Calculated properties

vacant O site near the boundary between HfO2/SiO2 and a Si0.75Ge0.25(001) layer constrained to the in-plane Si lattice constant, 1.2 Å into the amorphous SiO2 from interface 1, the upper (001) face of Si0.75Ge0.25 against SiO2, total charge +1, reaction: among the atoms of Si-H-Si, a step that breaks Si-H and forms O-H | HSE06 (remark: one path at one site in one model; a more direct path may be much lower; not checked against measurements) | forward barrier 2.80 eV
unsupported (112) thin film of I41/amd anatase TiO2 with a thickness of 6 metal-atom layers, with 3 HF taken up on each face per 29 Å² cell | HSE06 on r²SCAN+rVV10 geometries (remark: not checked against measurements; these methods wrongly put other TiO2 phases below rutile) | energy relative to the bulk rutile (P42/mnm) phase and free HF at 0 K -376.9 meV per cation | energy of the crystal that it was cut from relative to the bulk rutile (P42/mnm) phase -91.7 meV per cation
amorphous InGaZnO4, Zn atom (bonded to 4 O at 1.92 to 2.00 Å), defect-free, quenched sample 8 | LAK on r²SCAN geometries (remark: such values missed their lab check; a learned potential made the glass) | quadrupole coupling C_Q of ⁶⁷Zn -15.5 MHz
surface dissociation step CH3CCH2N(CH3)CH3* + * → CH3CCHN(CH3)CH3* + H* on Al/Ni-terminated NiAl(110) | rev-vdW-DF2 (remark: this method missed its lab check) | activation barrier from the adsorbed reactant 0.56 eV